compound, symmetry, system, method, result
Zr₂NbTe₆, "C2/m, no. 12", "two-dimensional (2D) nanosheet, 1-layer-thick film", r²SCAN, density of states within about 0.2 eV of the Fermi energy 0.483 states/eV per atom
Mg2Pt3Pd8, P-1, -, EAM (force field), GH 34.68 GPa; Hill-averaged Young's modulus 96.51 GPa; Poisson's ratio (Hill) 0.391; longitudinal wave velocity of the polycrystalline aggregate 3.977 km s⁻¹; vt (polycrystal) 1.680 km s⁻¹; θD from the mean sound velocity 227.1 K